{"compound": "CrZr2B2", "space_group": "P4/mbm", "system": "hafnium at the zirconium position (HfZr), 1 out of 12", "method": "PET-OMat-S (machine-learned potential)", "remark": "not the ground state", "substitution energy [eV]": -0.1}
{"compound": "Sc4COCl4", "space_group": "P2/m", "system": "ultrathin sheet, 1L", "method": "PBE+D3(BJ)", "work function [eV]": 4.3}